{"compound": "amorphous SiO2 with 4.1 OH per nm²", "system": "band of the Si-O stretch of OH bonded to Si (the higher in wavenumber of 2 such; 2 modes per cell) at the reacting site after the step O-H* + SiMe3(NC4H8) → O-SiMe2(NC4H8)* + CH4, 1.5 nm² cell", "method": "rev-vdW-DF2", "remark": "not checked against measurements; one small patch, and a learned potential made the glass; the product may have lower forms", "I_IR per cell (E ⊥ surface) [km/mol]": 100}